| formula | system | theory | remark | E_ads of the reactant (negative if bound) [eV] | product energy relative to the separated reactants [eV] |
|---|---|---|---|---|---|
| F-terminated Si(100)-(2×1) (one F per dimer atom) | etch step Cl2(g) → Cl (on a further Si) + Cl (on a further Si), with the surface's Si-Si parted (the first reaction of Cl2 near the Si-Si back bond of (*Si)SiF3; once the site has reacted with 2 F2), 1.18 nm² surface cell | HSE06-D3(BJ)//r2SCAN+rVV10 with a ωB97M-V cluster correction | not checked against measurements | -0.21 | -3.78 |
| a-SiO2 with 4.1 F atoms/nm² | etch step (*O)2SiF2 + CF3(g) → (*O)SiF2(CF3) + *O• (CF3• breaking the Si-O back bond, from the Si side), initial-state bond distances from one Si at the site: 1.56 and 1.58 Å to F, 1.60 and 1.61 Å to O, with the 1.61 Å bond breaking, surface cell of 1.45 nm² | HSE06-D3(BJ)//r2SCAN+rVV10 with a ωB97M-V cluster correction | not checked against measurements; one patch of a glass that a learned potential made; one site of one small amorphous model; the surface is metastable, as it has a lower form | -0.11 | 2.51 |